Computed values

4H-SiC (P63mc), Si on C's site next to interstitial O, on the quasi-cubic site of C, net spin 1 μB at charge +3 and 0 μB at charge +2
functional: DD-r²SCAN
remark: one charge is never the lowest (negative U); such values missed their lab check
vertical PL energy, conduction band electron captured by the defect at q = +3: 2.68 eV
vertical hole photoionization energy of the defect in charge state +3: 0.82 eV

HZO (No. 7), W–H defect pair (W_Hf–Hᵢ), net spin 1 μB at charge -2 and 0 μB at charge -3, in a metastable form at charge -3
functional: HSE06
remark: the host also self-traps holes; such energies were too low in their lab check
vertical emission energy for radiative capture of a hole by the defect in charge state -3: 4.50 eV

rutile (titanium dioxide), Ti-site Cu (Cu_Ti), net spin 5 μB at charge +2 and 4 μB at charge +1, in a metastable form at charge +1
functional: HISS
remark: the same atoms are lower as another defect; depends on the cell's size; such values missed their lab check
vertical PL energy, conduction band electron captured by the defect at q = +2: 2.04 eV

monoclinic zirconia (No. 14), N at an interstitial site (Nᵢ), net spin 1 μB at charge 0 and 0 μB at charge -1, in a metastable form at charge 0
functional: DD-r²SCAN
remark: one charge is never the lowest (negative U); such values missed their lab check
vertical PL energy, conduction band electron captured by the defect at q = 0: 1.54 eV
vertical photoionisation energy for electron release from charge state -1: 4.67 eV

m-hafnium oxide, Sc–Cu defect pair (Sc_Hf–Cuᵢ), net spin 1 μB at charge +1 and 0 μB at charge 0
functional: r²SCAN
remark: the host also self-traps holes; such energies were too low in their lab check
vertical emission energy for radiative capture of a hole by the defect in charge state 0: 0.56 eV
vertical hole photoionization energy of the defect in charge state +1: 3.34 eV

α-quartz silica, F–Sn defect pair (F_O–Sn_Si), net spin 1 μB at charge 0 and 0 μB at charge -1, in a metastable form at charge -1
functional: HISS
remark: it has rearranged away from the named sites; such values missed their lab check
vertical PL energy, conduction band electron captured by the defect at q = 0: 2.16 eV
vertical photoionisation energy for electron release from charge state -1: 4.99 eV
vertical emission energy for radiative capture of a hole by the defect in charge state -1: 3.99 eV
vertical hole photoionization energy of the defect in charge state 0: 6.82 eV

beta-Ga2O3 (C2/m), S on O's site, on the O site with 3 Ga neighbours at a mean 1.91 Å, net spin 1 μB at charge +1 and 0 μB at charge 0
functional: DD-r²SCAN
remark: one charge is never the lowest (negative U); such values missed their lab check
vertical PL energy, conduction band electron captured by the defect at q = +1: 2.70 eV
vertical photoionisation energy for electron release from charge state 0: 4.81 eV

silicon-I, B–Si defect pair (B_Si–Siᵢ), net spin 1 μB at charge 0 and 0 μB at charge -1
functional: HISS
remark: one charge is never the lowest (negative U); such values missed their lab check
vertical PL energy, conduction band electron captured by the defect at q = 0: 0.13 eV
vertical photoionisation energy for electron release from charge state -1: 0.70 eV
vertical emission energy for radiative capture of a hole by the defect in charge state -1: 0.72 eV
vertical hole photoionization energy of the defect in charge state 0: 1.29 eV

wurtzite gallium nitride, F–S defect pair (F_N–S_N), net spin 1 μB at charge +2 and 0 μB at charge +1
functional: r²SCAN
remark: one charge is never the lowest (negative U); the pair isn't bound at some charges; such energies were too low in their lab check
vertical PL energy, conduction band electron captured by the defect at q = +2: 0.34 eV
vertical photoionisation energy for electron release from charge state +1: 2.27 eV
vertical emission energy for radiative capture of a hole by the defect in charge state +1: 0.09 eV
vertical hole photoionization energy of the defect in charge state +2: 2.03 eV

C (Fd-3m), W on C's site, net spin 0 μB at charge +2 and 1 μB at charge +1
functional: HSE06
remark: such energies were too low in their lab check
vertical PL energy, conduction band electron captured by the defect at q = +2: 4.02 eV
vertical hole photoionization energy of the defect in charge state +2: 1.28 eV

θ-alumina (No. 12), O vacancy (V_O), on the O site with 3 Al neighbours at a mean 1.83 Å, net spin 0 μB at charge +2 and 1 μB at charge +1
functional: HISS
remark: one charge is never the lowest (negative U); such values missed their lab check
vertical PL energy, conduction band electron captured by the defect at q = +2: 1.11 eV
vertical photoionisation energy for electron release from charge state +1: 6.09 eV
vertical emission energy for radiative capture of a hole by the defect in charge state +1: 1.74 eV
vertical hole photoionization energy of the defect in charge state +2: 6.73 eV

C-type yttrium oxide, O-site N (N_O), net spin 1 μB at charge +2 and 0 μB at charge +1
functional: r²SCAN
remark: one charge is never the lowest (negative U); the spin is unsure; such energies were too low in their lab check
vertical PL energy, conduction band electron captured by the defect at q = +2: 2.23 eV
vertical photoionisation energy for electron release from charge state +1: 4.65 eV